DFT results

## CsNi6In4Sb4 (P6/mmm)
r²SCAN+rVV10 results
shear modulus G: 22 GPa
elastic modulus (E): 56 GPa

## Al5SbSi2Te4 (C2/m)
r²SCAN+D4 results
shear modulus G: 18 GPa
elastic modulus (E): 45 GPa

## Y5Ni2 (C2/c)
r²SCAN results
bulk modulus K: 55 GPa

## NiRhCu2ZnAl3 (R3m)
r²SCAN results
net magnetic moment μ: 0.0 Bohr magnetons per atom